Computed values

r2SCAN+rVV10 run on HfTi2Te6 (P-31m), (0001) plane strained biaxially by -3% (remark: doubtful) finished: energy relative to the unstrained cell = 14.61 meV/atom
DD-RSH-CAM run on Ba2La4SO7 (R3m), (0001) plane strained biaxially by +4.5% finished: calculated smallest direct gap = 5.570 eV
optB88-vdW run on Ba2In2O5 (P4/mmm) (remark: doubtful: it includes the strain energy of another functional's geometry) finished: formation energy = -2.3 eV/atom
r2SCAN meta-GGA run on NbC (Cmcm) finished: formation energy = -0.3 eV/atom; vs experiment: NbC (NaCl type, Fm-3m): formation enthalpy = -33 kcal/mol, or -0.716 eV/atom (298 K)
MS0 run on FrRb2Ag3P2 (R-3m) finished: volume = 30 Å³/atom
DFT (PBEsol) run on Zn2AlBiO6 (R3), -2% biaxial strain in the (11-20) plane finished: calculated smallest direct gap = 0.946 eV
HSE06 hybrid DFT run on Sr2ZnCd3Pb2Si2 (C2) finished: density of states within about 0.2 eV of the Fermi level = 0.353 states/eV per atom
MGGAC run on Cs3F2I (P-3m1) finished: calculated band gap = 4.5 eV
r2SCAN meta-GGA run on Ag2AuSn2 (P3m1), at 3 gigapascals (remark: doubtful: the cells may differ in a second way, such as a distortion that only some of them made, so their differences needn't come from the stated change) finished: lowest optical phonon at the zone centre (negative if imaginary) = 36.53 cm⁻¹
PET-OMAD-S (machine-learned potential) run on Be3Zn2SeTe4 (R3m) (remark: without LO-TO splitting) finished: highest zone-center phonon frequency = 517 cm-1
DFT (PBEsol) run on TiCu (Pmma) (remark: doubtful: it relaxed to a cell whose proportions differ from the given one's by over 8%) finished: density of states within about 0.2 eV of the Fermi level = 1.067 states/eV per atom, mean Fermi velocity = 2.837 10⁵ m/s, spin polarisation near the Fermi level = 1.47 %, shear modulus (Hill average) = 48.10 GPa, Young's modulus (Hill average) = 129.6 GPa, largest spin moment on one atom = 0.184 μB; vs experiment: TiCu (amorphous): Young's modulus = 98.6 GPa
optB88-vdW run on CaAu2Ga3 (P6/mmm) (remark: doubtful: it includes the strain energy of another functional's geometry) finished: formation energy = -0.4 eV/atom
DFT (PBEsol) run on Sr2ZnO2Br2 (C2/m), (100) plane strained biaxially by -0.5% finished: static dielectric constant = 11
SCAN+rVV10 run on ZnLaAg2 (R-3m) finished: volume = 22 Å³/atom
TM run on W2C (I4/mcm) finished: volume = 12 Å³/atom
r2SCAN meta-GGA run on Zn6S5Se (P31m) finished: formation energy = -1.0 eV/atom